DFT results

Formula  Space group  Case  Method  Remark  Result
MgZrTa2O8  No. 3  substitutional nitrogen on the oxygen site (site 2 of 4), 1 in 16  PBEsol  -  net spin moment of the cell 1 μB
LiSrCuF6  No. 149  substitutional bromine on the fluorine site, 1 in 18  v2-sregTM  -  net spin moment of the cell 6.005 μB; largest spin moment on one atom 1.152 μB
LiVSe2  R3m  Fe substituting for V, 1 in 7  PBEsol  -  net spin moment of the cell 3 μB; largest spin moment on one atom 3.032 μB
scheelite-type BaWO4  I41/a  Gd substituting for Ba, 12.5% Gd  r2SCAN  doubtful  net spin moment of the cell 7.995 μB